Computed values

At the r2SCAN+rVV10 level, Ag2SiO3 (Cmc21) shows a mass density of 6.12 g cm⁻³, an E_compound − E_competing phases of 40 meV per atom and an E_coh per atom of 4.85 eV atom⁻¹. In the lab, Ag2SiO3 (orthorhombic, P212121) shows a density of 6070 kg/m³. According to r2SCAN, AlTiTaO6 (Pnc2) has a mass density of 6.40 g cm⁻³, an E_compound − E_competing phases of 30 meV per atom and an E_coh per atom of 6.90 eV atom⁻¹.